Calculated properties

| formula | space group | system | functional | remark | result |
|---|---|---|---|---|---|
| Al₂CoFeAs₂ | R3̄m, No. 166 | +1% (112̄0) biaxial strain | MACE-MPA-0 (machine-learned potential) | - | energy relative to the unstrained structure 1.092 meV atom⁻¹; ⟨σ∥⟩ (tension positive) 1.132 GPa |
| Al₅Cu₃AuAg | Cm, No. 8 | -2% (100) biaxial strain | PET-OMat-S (machine-learned potential) | - | energy relative to the unstrained structure 6.893 meV atom⁻¹; ⟨σ∥⟩ (tension positive) -3.588 GPa |
| In₂AsSb | P4̄m2, No. 115 | -2.25% biaxial strain in (100), no Poisson relaxation | PET-OMAD-S+D3(BJ) (machine-learned potential) | - | energy relative to the unstrained structure 12.34 meV atom⁻¹; ⟨σ∥⟩ (tension positive) -3.022 GPa |
| 4H-SiC | P63mc | -2.4% biaxial strain in the (0001) plane | PET-OMAD-S (machine-learned potential) | - | energy relative to the unstrained structure 22.27 meV atom⁻¹; ⟨σ∥⟩ (tension positive) -14.95 GPa |
| ZrO2 | P42/nmc | -2% biaxial strain in the (001) plane | GGA-PBE | - | energy relative to the unstrained structure 16.22 meV atom⁻¹; ⟨σ∥⟩ (tension positive) -11.16 GPa |
| Zn₃MgO₄ | I4̄2m, No. 121 | -1.5% (001) biaxial strain | SevenNet-l3i5 (machine-learned potential) | - | energy relative to the unstrained structure 1.731 meV atom⁻¹; ⟨σ∥⟩ (tension positive) -1.523 GPa |
| CaHBr | P4/nmm | +2% biaxial strain in the (001) plane | PBE+D3 | - | energy relative to the unstrained structure 3.423 meV atom⁻¹; ⟨σ∥⟩ (tension positive) 1.354 GPa |
| Cu2ZnSnS4 | I-4 | +1.5% uniaxial strain along [001], other dimensions held | GGA-PBE | - | energy relative to the unstrained structure 1.272 meV atom⁻¹; uniaxial stress (+ tensile, − compressive) 1.307 GPa |
| lead monoselenide | Cmcm, No. 63 | uniaxial [100] strain of +1.2% | rev-vdW-DF2 | - | energy relative to the unstrained structure 0.622 meV atom⁻¹; uniaxial stress (+ tensile, − compressive) 0.589 GPa |
| AlSb | F-43m | +1.5% uniaxial strain along [001] | GGA-PBEsol | - | energy relative to the unstrained structure 1.135 meV atom⁻¹; uniaxial stress (+ tensile, − compressive) 0.829 GPa |
| ZnMgSi₂O₆ | Cm, No. 8 | +0.5% (100) biaxial strain | GGA-PBEsol | - | energy relative to the unstrained structure 0.446 meV atom⁻¹; ⟨σ∥⟩ (tension positive) 1.542 GPa |
| Al₂GaScN₄ | Pm, No. 6 | ε = +2.25% along [010], all other strain components zero | GGA-PBEsol | - | energy relative to the unstrained structure 5.404 meV atom⁻¹; uniaxial stress (+ tensile, − compressive) 6.722 GPa |
| wurtzite GaAs | P63mc | -0.75% uniaxial strain along [0001] | r²SCAN | - | energy relative to the unstrained structure 0.638 meV atom⁻¹; uniaxial stress (+ tensile, − compressive) -1.187 GPa |
| W₆TaTi | Pmmm, No. 47 | +1.6% biaxial strain in (001), no Poisson relaxation | PET-MAD-S 1.6 (machine-learned potential) | - | energy relative to the unstrained structure 12.20 meV atom⁻¹; ⟨σ∥⟩ (tension positive) 7.316 GPa |
| Sr₂BaCl₆ | P6̄, No. 174 | -4.5% (0001) biaxial strain | r²SCAN | - | energy relative to the unstrained structure 28.16 meV atom⁻¹; ⟨σ∥⟩ (tension positive) -3.878 GPa |
| AlGa₅As₆ | P3m1, No. 156 | +2.4% biaxial strain in (0001), no Poisson relaxation | GFN1-xTB (tight binding) | - | energy relative to the unstrained structure 10.75 meV atom⁻¹; ⟨σ∥⟩ (tension positive) 2.928 GPa |
| ZrHfSe₄ | C2/m, No. 12 | uniaxial [100] strain of -1% | PBE+D3(BJ) | - | energy relative to the unstrained structure 0.344 meV atom⁻¹; uniaxial stress (+ tensile, − compressive) -0.426 GPa |
| Nb₂TiHfN₄ | P2/m, No. 10 | +1.5% (001) biaxial strain | MACE-MPA-0 (machine-learned potential) | - | energy relative to the unstrained structure 4.487 meV atom⁻¹; ⟨σ∥⟩ (tension positive) 4.247 GPa |
| WMo₃S₈ | Imm2, No. 44 | -1% (010) biaxial strain | optB88-vdW | - | energy relative to the unstrained structure 3.210 meV atom⁻¹; ⟨σ∥⟩ (tension positive) -2.822 GPa |
| LiInO2 | I41/amd | +1.2% biaxial strain in the (001) plane | GGA-PBEsol | - | energy relative to the unstrained structure 1.998 meV atom⁻¹; ⟨σ∥⟩ (tension positive) 2.556 GPa |
| AgTi₂ | I4/mmm, No. 139 | ε = +3% along [110], all other strain components zero | EAM (force field) | - | energy relative to the unstrained structure 5.557 meV atom⁻¹; uniaxial stress (+ tensile, − compressive) 3.232 GPa |
| elemental iron | I4/mmm, No. 139 | uniaxial [100] strain of -0.8% | MEAM (force field) | doubtful | energy relative to the unstrained structure 0.290 meV atom⁻¹; uniaxial stress (+ tensile, − compressive) -1.024 GPa |
| InPdLu | P6̄2m, No. 189 | -1% (0001) biaxial strain | GGA-PBEsol | doubtful | energy relative to the unstrained structure 1.955 meV atom⁻¹ |
| PbZnO₂ | P4mm, No. 99 | uniaxial [100] strain of +1% | optB88-vdW | - | energy relative to the unstrained structure -0.125 meV atom⁻¹; uniaxial stress (+ tensile, − compressive) -0.188 GPa |
| Mo₂WTaSe₈ | Cm, No. 8 | uniaxial [001] strain of +1.5% | PBE+D3(BJ) | - | energy relative to the unstrained structure 2.305 meV atom⁻¹; uniaxial stress (+ tensile, − compressive) 2.497 GPa |
| beta-tritin tetranitride | - | ε = +2% along [0001], all other strain components zero | GGA-PBEsol | - | energy relative to the unstrained structure 4.891 meV atom⁻¹; uniaxial stress (+ tensile, − compressive) 4.837 GPa |
| PbTiO3 | P4mm | +2.4% biaxial strain in the (001) plane | GGA-PBEsol | - | energy relative to the unstrained structure 7.789 meV atom⁻¹; ⟨σ∥⟩ (tension positive) 4.523 GPa |
| Mo₂S₃Se | - | isolated sheet, +1.5% uniaxial strain along the shortest lattice vector, other dimensions fixed | GGA-PBEsol | - | energy relative to the unstrained structure 2.394 meV atom⁻¹; σ2D (uniaxial, tensile positive) 1.908 N/m |
| ZnMgNF | P6̄m2, No. 187 | -2% (0001) biaxial strain | SevenNet-0 (machine-learned potential) | - | energy relative to the unstrained structure 7.849 meV atom⁻¹; ⟨σ∥⟩ (tension positive) -5.255 GPa |
| InGaPAs | P-4m2 | -2.4% biaxial strain in the (110) plane | GFN1-xTB (tight binding) | - | energy relative to the unstrained structure 7.667 meV atom⁻¹; ⟨σ∥⟩ (tension positive) -2.172 GPa |
| BeZrSi | P6₃/mmc, No. 194 | -3% biaxial strain in (112̄0), no Poisson relaxation | PET-MAD-S 1.6 (machine-learned potential) | - | energy relative to the unstrained structure 28.96 meV atom⁻¹; ⟨σ∥⟩ (tension positive) -11.33 GPa |
| Pt₅La | P6/mmm, No. 191 | uniaxial [11̄00] strain of +1.6% | GGA-PBEsol | - | energy relative to the unstrained structure 2.818 meV atom⁻¹; uniaxial stress (+ tensile, − compressive) 3.086 GPa |